First-principles data

Calculations on rock-salt CaS (Fm-3m) with r²SCAN yield a band edge's slope at 300 K (conduction edge at a fixed lattice) of -0.10 meV/K, a band edge's zero point shift (conduction edge at a fixed lattice) of -61 meV and a band edge's shift at 300 K (conduction edge at a fixed lattice) of -75 meV.

With r²SCAN, we obtain for CsDyMo2O8 (P2/c) (at 600 K) a median free path (heat carriers) of 0.91 nm, a median speed (heat carriers) of 1.6 km/s and a median lifetime (heat carriers) of 0.59 ps.